Computed values

diffusion of the interstitial F along the Σ3 (112)[1-10] symmetric tilt grain boundary in L12 Al3Sc
functional: RPBE
remark: not checked against measurements
energy of the defect at the boundary minus that of the same defect in bulk Al3Sc: -0.99 eV